DFT results

MACE-MPA-0 (machine-learned potential) run on IKO2 (C2/c) (remark: without LO-TO splitting) finished: highest-frequency Γ mode without LO–TO splitting = 658 cm^-1
DFT (r2SCAN) run on MoO12Y6 (R-3) (remark: doubtful: the result may have an error that comes from the set-up or the analysis) finished: conduction-band effective mass = 6.25 m₀
HISS run on Zr2InN (P63/mmc), -0.8% biaxial strain in the (0001) plane finished: calculated bandgap = 0.00 eV
PET-OMat-S (machine-learned potential) run on CoCrF6Rb (P312) finished: isotropic shear modulus μ (Hill approximation) = 15.10 GPa, Hill-averaged Young's modulus = 39.59 GPa, elastic constant C11 = 71.44 GPa, elastic constant C12 = 35.83 GPa, elastic constant C13 = 20.23 GPa, elastic constant C33 = 39.50 GPa
DFT (PBEsol) run on Hf4Mo3 (R-3m) finished: calculated bandgap = 0.00 eV
DFT (PBEsol) run on Al3Rh3Si (R-3m) (remark: without LO-TO splitting) finished: highest-frequency Γ mode without LO–TO splitting = 386 cm^-1
DFT (PBEsol) run on F4FeK2O2 (C2/m) finished: calculated minimum direct band gap = 0.440 eV
PET-OMat-S (machine-learned potential) run on Sc8ZrC6 (R-3), at 1.5 GPa finished: volume per atom = 15.8 Å3/atom
B3PW91 run on Zn4S3Se (P-4m2) finished: calculated minimum direct band gap = 3.358 eV
DFT-LDA run on In6SnSr2 (P-3m1) finished: volume per atom = 26.6 Å3/atom
hybrid DFT (HSE06) run on O3RuSr (P21/m) finished: unit cell dimension a = 6.190 Å, cell length b = 3.172 Å, cell length c = 6.514 Å, mass per unit volume = 6.333 g/cm3, average nearest-neighbor distance = 2.027 Å, interaxial angle β in the conventional cell = 104.0 deg; vs experiment: O3RuSr (orthorhombic, Pnma): density = 6.484 g/cm³
DFT (r2SCAN) run on Al5RuTi (P4/mmm), -2% biaxial strain parallel to (001) finished: strain along the (001) plane normal = 1.468 %
MS-B86bl run on URuB4 (Cmmm), +1% uniaxial strain along [001] finished: volume per atom = 10.0 Å3/atom
DFT (PBEsol) run on CsNaPdSi2 (P-6m2) finished: mass per unit volume = 2.964 g/cm3, average nearest-neighbor distance = 2.619 Å, unit cell dimension a = 5.545 Å, cell length c = 6.701 Å, average distance from the Na site to its 6 nearest neighbors = 3.372 Å
DFT (r2SCAN) run on CV2 (Pbcn) (remark: doubtful: two programs disagree under PBEsol) finished: reflectance at 589 nm = 57.42 %, optical constant k at λ = 589 nm = 3.560
DFT (PBEsol) run on Cu6S5Se (R3m) finished: formation energy per atom = -0.20 eV per atom